Simulation summary

[DFT-HSE06] LuPt₂Si₂ (P4/nmm), Sc substituting for Lu, 1 out of 8: average DOS within approximately ±0.4 eV of the Fermi level = 0.363 states/eV per atom
[SG4] Sc₃ZrGe₂C₂ (P3m1): average DOS within approximately ±0.4 eV of the Fermi level = 0.298 states/eV per atom
[optB88-vdW] NbIrCu4 (F-43m), neutral Cu-on-Ir antisite, 24-atom cell: average DOS within approximately ±0.4 eV of the Fermi level = 0.437 states/eV per atom
[rVV10] Hf₂PSe₂ (R3̄m), Zr substituting for Hf, 1 out of 14: average DOS within approximately ±0.4 eV of the Fermi level = 0.302 states/eV per atom